Formula  Space group  Case  Method  Remark  Formation energy [eV]
trigonal TaWMo<sub>5</sub>P<sub>7</sub>  #156  neutral point defect Ta<sub>P</sub> (site 3 of 7), 42-atom cell, from the pure elements  PET-OMat-S (machine-learned potential)  -  4.0
monoclinic TiNb<sub>4</sub>CN<sub>4</sub>  #12  neutral point defect V<sub>Nb</sub> (next to 2 C and 4 N), 30-atom cell, from the pure elements  SCAN  doubtful: it includes the strain energy of another functional's geometry  1.1
trigonal AlGaN<sub>2</sub>  #156  neutral point defect Al<sub>Ga</sub>, 36-atom cell, from the pure elements  PBE  doubtful: it includes the strain energy of another functional's geometry  -2.2
WS2  -  neutral S-on-W antisite in a sheet, 36-atom cell, S-rich  PET-OMat-S (machine-learned potential)  -  3.3
rhombohedral GeBi<sub>2</sub>Se<sub>4</sub>  #160  neutral point defect V<sub>Bi</sub> (site 2 of 2), 28-atom cell, from the pure elements  PET-OMat-S (machine-learned potential)  doubtful: it includes the strain energy of another functional's geometry  1.0
zincblende AlAs  #216  neutral point defect As<sub>Al</sub>, 54-atom cell, Al-rich  PET-OMAD-S (machine-learned potential)  -  2.9
In6PAs3Sb2  P3m1  neutral As-on-In antisite (site 1 of 6), 36-atom cell, from the pure elements  PBE  -  0.3
monoclinic GaAlAs<sub>2</sub>  #8  neutral point defect H<sub>i</sub>, 32-atom cell, from the pure elements  PBEsol  -  1.6
hexagonal HfWN<sub>2</sub>  #187  neutral point defect V<sub>W</sub>, 36-atom cell, from the pure elements  PBE  -  2.0
Sb6SeTe8  P1  neutral Sb vacancy (site 1 of 6), 30-atom cell, from the pure elements  PBE+D3(BJ)  doubtful: it includes the strain energy of another functional's geometry  2.1
C15 NaPt2  Fd-3m  neutral Na vacancy, 24-atom cell, Pt-rich  rSCAN  doubtful: it includes the strain energy of another functional's geometry  1.3
orthorhombic TiWAs<sub>2</sub>  #44  neutral point defect V<sub>W</sub>, under +1% of biaxial strain in the (010) plane ({100} on the underlying tetragonal axes), 36-atom cell, from the pure elements  MACE-MPA-0 (machine-learned potential)  -  0.3
triclinic MnTiSe<sub>3</sub>  #1  neutral point defect V<sub>Ti</sub>, 30-atom cell, from the pure elements  PET-OMat-S (machine-learned potential)  doubtful: it includes the strain energy of another functional's geometry  2.1
rhombohedral ZnGeAs<sub>2</sub>  #160  neutral point defect Li<sub>i</sub>, 28-atom cell, from the pure elements  PBE  doubtful: it includes the strain energy of another functional's geometry  -0.6
CoNi3Si8  Cmmm  neutral Si vacancy (next to 2 Co, 2 Ni and 6 Si), 24-atom cell, from the pure elements  PET-OMat-S (machine-learned potential)  -  1.6
hexagonal TaWS<sub>4</sub>  #187  neutral point defect V<sub>W</sub>, 24-atom cell, from the pure elements  r²SCAN+rVV10  doubtful: it includes the strain energy of another functional's geometry  6.5